With DFT (PBE), we obtain for Zr3RuFe in P63/m an energy of formation of 0.00 eV/atom. Calculations on AgIn in R-3m with DFT (r2SCAN) yield an energy of formation of 0.02 eV/atom.